At the HSE06 hybrid DFT level, a (100)-oriented surface of H5Na3Ni in Cmcm (outermost layer NaH, subsurface NaNiH3, from the bulk band edges) shows a CBM depth below vacuum of 0.76 eV.